Simulation summary

Calculations on interstitial H near the monoclinic ZrO$_{2}$(001)/amorphous SiO$_{2}$ interface (distance to interface 1 = 6.3 Å, in a-SiO$_{2}$, CN(O) = 1 at q = +1, CN(Si) = 1 at q = -1) with r2SCAN meta-GGA (remark: one site in one model; a metastable level in HSE06; the same calculation in HSE06 missed its lab check) yield a trap level E$_{t}$(+1/0) above E$_{V}$ of monoclinic ZrO$_{2}$ of 3.77 eV.